Simulation summary

revPBE+D3 predicts that NaNO2 [Imm2] has an orientation-averaged shear modulus G of 11.2 GPa, an isotropic Young's modulus of 29.4 GPa, an aggregate Poisson's ratio of 0.309, a stiffness matrix element C11 of 30.7 GPa, a stiffness matrix element C12 of 19.9 GPa and a stiffness matrix element C13 of 9.5 GPa.